NiRh4IrGa2 [P4/mmm]
functional: DFT (r2SCAN)
bulk resistivity times mean free path along the axis where the product is largest: 25.1 ×10⁻¹⁶ Ω m²